Computed values

| Compound | Symmetry | System | Method | Remark | Result |
|---|---|---|---|---|---|
| Mn5Ga2Al | I4/mmm, tetragonal | - | r2SCAN | - | largest local moment 3.81 Bohr magnetons; μ_0M_s 0.00 T; unsigned degree of spin polarisation at E_F 0.00 %; magnetic energy difference ΔE = E_other − E_FM (lowest-energy other order) -67 meV per magnetic atom |
| ScMnRh2 | P4/mmm | (102) surface | r2SCAN | - | work function 4.1 eV |
| NdRhSe3 | P21/m, monoclinic | - | r2SCAN | 4f moments left out | total magnetic moment per atom 0.0 Bohr magnetons per atom |
| WNi4 | I4/m, tetragonal | - | r2SCAN | - | formation energy from the elements -0.1 eV per atom |
| RbCrTiV2O8 | Cm | - | r2SCAN+U | - | formation energy from the elements -2.6 eV per atom |
| chalcopyrite CdGeP2 | I-42d | - | r2SCAN | - | modulus of elasticity in shear 39 GPa; elastic modulus 99 GPa |
| Pb12Bi2Se15 | R-3m, rhombohedral | - | r2SCAN+rVV10 | - | formation energy from the elements -0.6 eV per atom |
| NiGaSi | F-43m, cubic | - | r2SCAN | - | total magnetic moment per atom 0.0 Bohr magnetons per atom |